Calculated properties

compound  symmetry  case  theory  remark  result
5-atom indium cluster on the (111) surface of rhodium  -  minimum-energy configuration found, non-reacted with the surface  r2SCAN+rVV10  this method missed its lab check; the program warned about an electronic state; the slab's magnetism may be an artefact  binding energy per atom against isolated adatoms (positive if bound) 0.10 eV; energy to detach one atom as an isolated adatom 0.17 eV; binding energy per atom against free atoms (positive if bound) 3.83 eV; energy to split into adsorbed clusters of 3 and 2 atoms 0.28 eV
aqueous-phase oxidation of SiH(OH)-Si at its Si-Si bond (edge site, H-passivated Si10 cluster, (100) model) by H2O2 with NH3  -  3 additional explicit water molecules, 1 M preassociated etchant, stepwise oxidation  ωB97M-V/C-PCM//B3LYP-D4  this method missed its lab check  Gibbs energy barrier at 25 °C (largest rise from the reactants or any minimum reached first) 56.2 kJ/mol; log10 of the Eyring rate per bond in s⁻¹ (25 °C, 1 mol/L of preassociated etchant) 2.9
H-transfer step H2O2(ad) + hfac(ad) → OOH(ad) + hfacH(ad) on the (111) facet of Cu  -  Hhfac: hexafluoroacetylacetone (enol), hfac: hexafluoroacetylacetonate  optB88-vdW//rev-vdW-DF2  not checked against measurements  reaction energy (each species adsorbed separately) 0.00 eV
SiO2/Si(001) interface at a compressive biaxial strain of 1.5%  -  O vacancy (charge 0; 2.7 Å into the amorphous SiO2 from the interface; nearest its centre are Si at 1.2 Å, Si at 1.5 Å and O at 2.2 Å) in a stack  PBEsol on HSE06 geometries  atoms' shifts narrowly missed their lab check; one small model of the interface  initial-state Si 2p binding-energy shift caused by the defect (one atom 1.2 Å from the defect's centre) -0.12 eV; initial-state Si 2p binding-energy shift caused by the defect (one atom 1.5 Å from the defect's centre) -0.17 eV; initial-state O 1s binding-energy shift caused by the defect (one atom 2.2 Å from the defect's centre) 0.07 eV; initial-state O 1s binding-energy shift caused by the defect (one atom 2.4 Å from the defect's centre, the lower in value of 2 sorts there) 0.03 eV; initial-state O 1s binding-energy shift caused by the defect (one atom 2.4 Å from the defect's centre, the higher in value of 2 sorts there) 0.10 eV; initial-state O 1s binding-energy shift caused by the defect (one atom 2.5 Å from the defect's centre, the lower in value of 2 sorts there) -0.05 eV
h-boron nitride  -  silicon-oxygen pair (SiB–ON), at the measured lattice, charge -1, spin 1/2, about C1 symmetry, nucleus: B with 3 N at 1.43 to 1.47 Å, 2.87 Å from the atom with the most spin  HSE  this charge is never the stable one  quadrupole coupling eQVzz/h of ¹¹B 3.64 MHz; field-gradient asymmetry η 0.15; net spin on the atom (in its Voronoi cell) 0.005 electrons; net s spin on the atom (in its PAW sphere) 0.001 electrons; net p spin on the atom (in its PAW sphere) 0.002 electrons
an intermediate of the gas-phase ligand exchange MoI4 + Zn(C2H5)2 → Mo(C2H5)I3 + Zn(C2H5)I  -  triplet, with both the old and the new bonds, off the path  ωB97X-D3(BJ)  -  entropy at 298 K and 1 bar relative to the separated reactants -176.0 J/(mol K); Mo-Zn distance (additional bond between the two reactants) 2.75 Å; Mo-Zn Mayer bond order (additional bond between the two reactants) 0.16; I-Zn distance (additional bond between the two reactants) 2.83 Å; I-Zn Mayer bond order (additional bond between the two reactants) 0.20; total Hirshfeld charge on the first reactant's atoms 0.02 e
hydrogenated amorphous silicon, with 10% H (modelled as H12Si108)  -  one Xe atom, at one cell's bottleneck, in a ring of 12 Si atoms, centred 2.44 Å from the nearest atom of the undisturbed glass, closest contact Xe to Si 2.78 Å  transition-state theory on r2SCAN+rVV10  not checked against measurements; a learned potential made the glass; one of the path's saddles is unconfirmed, so the barrier may be too low; a lower path may be missing; uncertain by an order of magnitude or more; a real film may be far more permeable  log10 of the permeability in mol/(m s Pa) (that cell's, dilute gas, 25 °C) -123.0; log10 of the permeability in mol/(m s Pa) (that cell's, dilute gas, 200 °C) -82.9; log10 of the permeability in mol/(m s Pa) (that cell's, dilute gas, 400 °C) -62.6
rutile titania  -  hydrogen-gallium pair (H_i–Ga_Ti), charge -1, spin 1/2, about C1 symmetry, nucleus: H with 1 O at 0.98 Å, part of the defect, 5.62 Å from the atom with the most spin  DD-PBE0 on HSE06 geometries  -  isotropic ¹H hyperfine coupling a 0.00 MHz; axial ¹H hyperfine coupling b (A∥ = a + 2b) 0.34 MHz; net spin on the atom (in its Voronoi cell) 0.000 electrons
Ge(111) with a single hydrogen atom chemisorbed on each first-layer germanium atom  -  etch step (*Ge)GeH2F + HCl(g) → *GeH + GeH2ClF(g) (HCl breaking the last Ge-Ge back bond), A_cell = 1.25 nm²  transition-state theory on HSE06-D3(BJ)//r2SCAN+rVV10 with a ωB97M-V cluster correction  r2SCAN+rVV10 missed its lab check on barriers  log10 of the rate of crossing the barrier in s⁻¹ (from the gas at 1 Torr, per free site, 25 °C) -20.1; log10 of the rate of crossing the barrier in s⁻¹ (from the gas at 1 Torr, per free site, 250 °C) -10.3; log10 of the rate of crossing the barrier in s⁻¹ (from the gas at 1 Torr, per free site, 600 °C) -5.0; log10 of the rate constant of crossing the barrier in s⁻¹ (from the adsorbed state, 25 °C) -15.5; log10 of the rate constant of crossing the barrier in s⁻¹ (from the adsorbed state, 250 °C) -3.7; log10 of the rate constant of crossing the barrier in s⁻¹ (from the adsorbed state, 600 °C) 2.5
Sr-substituted m-phase HfO2 (P21/c) with a Sr cation fraction of 6.25% and a compensating O-vacancy fraction of 3.12%  -  lattice-matched to the polar phase's (111) plane under 0% biaxial strain, own minimum-energy orientation, cation disorder from a single Hf30Sr2O62 SQS  HSE06 on r2SCAN+rVV10 geometries  not checked against measurements; the monoclinic phase is strongly distorted  energy relative to the polar Pca21 film 6.3 meV per formula unit
zinc-blende GaAs  F-43m  interstitial W, net spin 1 μB at charge +1 and 0 μB at charge 0  HSE06 + one-dimensional multiphonon theory  other routes probably dominate; such values missed their lab check badly, and real capture can be far faster  direct multiphonon capture cross-section at 300 K (electron capture at charge +1) 2e-16 cm²; direct multiphonon capture cross-section at 150 K (electron capture at charge +1) 3e-17 cm²; direct multiphonon capture cross-section at 450 K (electron capture at charge +1) 5.5e-16 cm²; direct multiphonon capture coefficient at 300 K (electron capture at charge +1) 9.5e-09 cm³/s; activation energy of the capture cross-section near 300 K (electron capture at charge +1) 0.07 eV
NiSi  Pnma  free-standing 1.11 nm thick (001) film, 16 atomic layers, both faces Si-terminated and cut 0.59 Å above the next Ni layer, with 5.9 O atoms/nm² adsorbed in an ordered layer on the top face, 300 K, current along [010]  RPBE on rescaled r2SCAN geometries  not checked against measurements  ballistic conductance per width 5.78 G₀/nm; ballistic conductance per cross-sectional area 0.395 ×10¹⁵ S/m²; ratio to the bulk's ballistic conductance per area 0.702; ratio to the bulk's conductivity (at the same constant relaxation time) 0.578; ratio to the clean film's ballistic conductance (along the same crystal direction) 0.755